First-principles data

Calculations on rhombohedral RaSr2(PO4)2 (No. 166) with DFT-HSE06 yield a calculated band gap of 7.01 eV. With DFT-r2SCAN, we obtain for Ta2RuPd (P4/mmm) a calculated band gap of 0.00 eV. With DFT-HSE06, we obtain for triclinic BaAg2CuV2O8 (No. 2) a calculated band gap of 3.11 eV. With r2SCAN+rVV10, we obtain for monoclinic Pa2PBr2 (No. 12) a calculated band gap of 0.00 eV. With DFT-r2SCAN, we obtain for Ca2InGaO5 (Cmc21) a calculated band gap of 3.14 eV. Calculations on rhombohedral cobalt iron palladium selenide Co2FePdSe6 (No. 146) with DFT-HSE06 yield a calculated band gap of 0.00 eV. Calculations on trigonal strontium palladium vanadium oxide SrPdV2O8 (No. 164) with DFT-HSE06 yield a calculated band gap of 3.22 eV. Calculations on Li2BaAsH (Cmcm) with DFT-HSE06 yield a calculated band gap of 1.73 eV. With DFT-r2SCAN, we obtain for monoclinic La8RuZn2 intermetallic (No. 12) a calculated band gap of 0.00 eV. Calculations on monoclinic barium gallium hydride BaGaH5 (No. 4) with DFT-HSE06 yield a calculated band gap of 4.17 eV. Calculations on Ag2ScO4 (C2/c) with DFT-HSE06 yield a calculated band gap of 1.46 eV. With DFT-r2SCAN, we obtain for hexagonal thulium platinum boride TmPt2B (No. 180) (remark: 4f levels left out) a calculated band gap of 0.00 eV. With r2SCAN+rVV10, we obtain for monoclinic C8H7O2RbTe (No. 14) a calculated band gap of 1.94 eV. With DFT-HSE06, we obtain for monoclinic rubidium thallium cadmium oxide RbTlCdO2 (No. 12) a calculated band gap of 2.10 eV. With DFT-HSE06, we obtain for monoclinic NaSi (sodium silicide) (No. 15) a calculated band gap of 1.68 eV. With GW (G0W0 from r2SCAN), we obtain for AlVO4 (C2221) a calculated band gap of 6.47 eV.